{"formula": "tetragonal Al₃CdGd", "sg": "I4mm, No. 107", "xc": "r²SCAN", "calculated E_g [eV]": 0.00}
{"formula": "rhombohedral LuAsO₃", "sg": "R-3, No. 148", "xc": "GGA-PBE", "calculated E_g [eV]": 3.21}
{"formula": "SrAl2", "sg": "I41/amd", "xc": "GGA-PBE", "calculated E_g [eV]": 0.00}
{"formula": "orthorhombic CoLuGeSi", "sg": "Cmcm, No. 63", "xc": "r²SCAN", "calculated E_g [eV]": 0.00}
{"formula": "Li3Mn2O5", "sg": "C2/m", "xc": "r2SCAN+U", "calculated E_g [eV]": 1.38}
{"formula": "cubic HgSrKSb", "sg": "F-43m, No. 216", "xc": "HSE", "calculated E_g [eV]": 1.37}
{"formula": "tetragonal SnMgP₂", "sg": "I-42d, No. 122", "xc": "r2SCANh", "calculated E_g [eV]": 2.29}
{"formula": "CsN3", "sg": "R-3m", "xc": "HSE", "calculated E_g [eV]": 4.97}